Computed values

An ordered monolayer of the amine C18H39N (R-NH2 → RNH2*, R = octadecyl) on bare Cu(111) (5.21 molecules per nm², 2 per cell) was studied in rev-vdW-DF2 (remark: this kind of calculation missed its lab check), where its SAM thickness (uncoated surface's top atom to molecules' top atom, H atoms excluded) equals 23.1 Å.